Simulation summary

NdAuPb in P63/mmc by DFT-r2SCAN => Nd 5d projected DOS at the Fermi level (states/eV per Nd atom) 0.66, Au 5d projected DOS at the Fermi level (states/eV per Au atom) 0.082, Pb 6s projected DOS at the Fermi level (states/eV per Pb atom) 0.017, Pb 6p projected DOS at the Fermi level (states/eV per Pb atom) 0.19
KFeAs2O7 in P-1 by r2SCAN+U => closest As–O contact distance 1.66 Å, closest Fe–O contact distance 1.95 Å, closest K–O contact distance 2.72 Å